Simulation summary

| crystal | symmetry | system | theory | remark | result |
|---|---|---|---|---|---|
| polar orthorhombic (Pca21) ZrO2 with Bi on 12.5% of the cation sites and compensating vacancies on 3.12% of the O sites | - | stress-free, one quasi-random Zr28Bi4O62 cell, uniform polarization reversal with oxygen crossing the cation planes, through Pbcm | DFT (LDA) | not checked against measurements | polarisation switching barrier 138.0 meV per formula unit; energy difference between the reversed and initial states at fixed dopant positions 21.3 meV per formula unit; P_s = ΔP/2 along the c axis 70.0 μC cm⁻² |
| amorphous multicomponent oxide with In, Ga and Zn cations in a mole ratio of 2:2:1 | - | Ga atom (bonded to 4 O; 3.14 Å from the defect) at interstitial H (charge +1; as a hydroxyl; nearest metals Ga at 2.4 Å, Ga at 2.4 Å, In at 2.9 Å, In at 3.1 Å and Ga at 3.1 Å) | DFT-r2SCAN | such values missed their lab check; a learned potential made the glass | gallium-71 quadrupolar coupling C_Q 18.2 MHz; EFG asymmetry parameter η 0.77 |
| the intermediate in the aqueous cleavage of the Ge-Si bond of Ge(SiH3)F2-SiH3 (a cluster model of SiGe) by water | - | 3 further explicit waters, in pure water, direct path with no adduct; at this point: with the bond broken and a new group on the center | ωB97M-V/SMD//B3LYP-D4 | - | partial charge on the central Ge from IAO population analysis 1.42 e; leaving Si atom charge (IAO) -0.20 e; Wiberg bond order of the new Ge–O bond 0.81 |
| tetragonal (P42/nmc) ZrO2 with Sr on 6.25% of the cation sites and Mo on 6.25% of the cation sites | - | stress-free, one quasi-random Zr28Sr2Mo2O64 cell | r²SCAN+rVV10 | - | density (ρ) 5.965 g/cc; effective IR-active phonon frequency 240 cm^-1 |
| gaseous MoCp(NO) | - | name: (cyclopentadienyl)(nitrosyl)molybdenum | ωB97M-V//ωB97X-D3(BJ) | not checked against measurements; a ground state's spin is unsure; spin-contaminated | VIE 6.62 eV; IE_ad 6.42 eV; electron affinity (vertical) 1.03 eV; adiabatic electron affinity (AEA) 1.32 eV |
| H-terminated Si(111) (one H per surface Si atom) | - | etch step (*Si)3SiH + I(g) → (*Si)3Si• + HI(g) (I• taking H), A_cell = 1.15 nm² | transition-state theory on r²SCAN+rVV10 | this method missed its lab check on barriers; semilocal DFT tends to lower or remove radicals' barriers; the products lie above the transition state; the saddle may be that of another motion | log10 k (k in s⁻¹, reaction from the adsorbed state, 25 °C) 7.0; log10 k (k in s⁻¹, reaction from the adsorbed state, 250 °C) 10.1; log10 k (k in s⁻¹, reaction from the adsorbed state, 600 °C) 11.8 |
| C | Fd-3m | interstitial Zn, neutral | r²SCAN + T-matrix and Boltzmann transport | this method missed its lab check | defect concentration n_d that lowers κ_L by 10% at 300 K 9.1e+17 per cm³; defect concentration n_d that lowers κ_L by 50% at 300 K 1.3e+19 per cm³ |
| the reaction CH3OH* → CH3* + OH* on Ni/Si-terminated NiSi(010) (axes b < a < c) | - | - | rev-vdW-DF2 | this method missed its lab check | activation energy (E_a) relative to the adsorbed reactant state 1.09 eV; TS energy vs. gas-phase reactant 0.23 eV |
| amorphous SiO2 with 4.1 OH per nm² | - | C atom (in a molecule with no bond to the surface; bonded to O and 2 C) of intact adsorbed acetone, coverage 0.69 per nm² | r²SCAN on r²SCAN+rVV10 geometries | one small patch, and a learned potential made the glass; the surface is metastable, as it has a lower form; at best metastable, as a reacted form is lower; less sure, as electrons probably drifted into a level that the hole pulls down | QTAIM charge of C in the presence of the core hole, including the hole's charge -0.08 e; extra electrons in the adsorbate's Bader volumes with the core hole relative to the ground state (overestimate of charge transfer) 0.11 |
| aqueous conversion of [TeO(OH)2(H2O)2] (square pyramidal, singlet) to [Te(OH)4(H2O)] (square pyramidal, singlet) | - | H₂O(l) used to balance the equation | ωB97M-V/SMD//B3LYP-D4 with 12 explicit outer waters and a learned potential's vibrations | not checked against measurements; unsure by about 10 kJ/mol | standard ΔG at 25 °C 9.0 kJ mol⁻¹ |
| GaInO4Zn | R3m, No. 160 | Li(Zn) defect, ordered model, q = -1, n_def = 1×10²⁰ cm⁻³, without phonon-carrier scattering | r²SCAN + T-matrix and Boltzmann transport | this method missed its lab check on dopants that give free carriers; the real, disordered material conducts heat much less well | average phonon-defect scattering rate at 0.5 THz due to the mass difference only 0.0040 ns⁻¹; average phonon-defect scattering rate at 1 THz due to the mass difference only 0.063 ns⁻¹; average phonon-defect scattering rate at 1.5 THz due to the mass difference only 0.31 ns⁻¹; average phonon-defect scattering rate at 2 THz due to the mass difference only 1.1 ns⁻¹; average phonon-defect scattering rate at 3 THz due to the mass difference only 11 ns⁻¹; average phonon-defect scattering rate at 4 THz due to the mass difference only 26 ns⁻¹ |
| pristine Mo(110) | - | ordered monolayer of the carboxylic acid C13H10O2 (R-COOH → RCOO* + ½ H2, R = biphenyl-4-yl), molecular coverage 4.77 nm⁻², 2 per periodic cell | optB88-vdW on rev-vdW-DF2 geometries | this kind of calculation missed its lab check; such changes were mostly too negative; noisy by about 0.05 eV | work function change upon coating -1.89 eV |
| an isolated pair of neutral C and Ba atoms | - | lowest electronic state found, head-on collision, by centre-of-mass energy | scalar-relativistic MP2 | not checked against measurements | minimum approach distance at an energy of 1000 eV 0.4404 Å; minimum approach distance at an energy of 3000 eV 0.2795 Å |
| yttrium and tantalum co-doped o-HfO2 (Pbcn), dopant contents 6.25% Y and 6.25% Ta of cation sites | - | cell and ions relaxed to zero stress, single Hf28Y2Ta2O64 SQS cell | r²SCAN+rVV10 | - | average Bader charge of Y 2.26 e; average Bader charge of Hf 2.74 e; average Bader charge of Ta 3.05 e; average Bader charge of O -1.36 e |
| pristine (100) face of TiN | - | ordered monolayer of the thiol C4H10S (R-SH → RS* + ½ H2, R = butyl), molecular coverage 4.48 nm⁻², 2 per periodic cell | r²SCAN+rVV10 on rev-vdW-DF2 geometries | this kind of calculation missed its lab check; such changes were mostly too negative | work function change upon coating 1.07 eV |
| AlH3Cl adsorbed on Al/Ni-terminated NiAl(110) | - | - | rev-vdW-DF2 | - | smallest bond length between Al of the adsorbate and Ni of the surface 2.43 Å; minimum Al(ads)-Al(surf) bond distance 2.66 Å; smallest bond length between H of the adsorbate and Ni of the surface 1.54 Å; smallest bond length between H of the adsorbate and Al of the surface 1.77 Å; Al-Cl bond length of the adsorbed species 2.11 Å; maximum Al–H bond distance in the adsorbate 1.88 Å |